| compound | system | theory | remark | ε(0/-2) − E_VBM, a-La2O3 [eV] |
|---|---|---|---|---|
| O_i near the a-La2O3/a-SiO2 interface | inside the amorphous La2O3 film, 5.3 Å off interface 1, +2 state bonded to 3 lanthanum and 1 oxygen, -2 state bonded to 4 lanthanum | TASK | one site in one model; includes a wider rearrangement of the stack; the defect moves or rebonds away from this site; the same calculation in HSE06 missed its lab check | 0.69 |